Simulation summary

1. V₂W(101̄0) surface (P6₃/mmc), t_film = 8.5 Å: HSE06 WF 4.53 eV